Crystal	Symmetry	System	Method	Result	experiment
hafnium orthosilicate (HfSiO4)	I41/amd	K_Hf center, 1 in 8	HSE06	calculated largest gap near E_F 6.204 eV; calculated energy of the lowest unoccupied state relative to the highest occupied state 0.000 eV; net μ_spin per cell 3 μ_B; maximum spin magnetic moment on a single atom 0.249 μ_B	undoped HfSiO4 (amorphous): band gap 6.0 eV
gold monochloride (AuCl)	I41/amd	I_Cl center, 6.25% I	HSE06	calculated largest gap near E_F 3.307 eV; calculated energy of the lowest unoccupied state relative to the highest occupied state 3.307 eV	-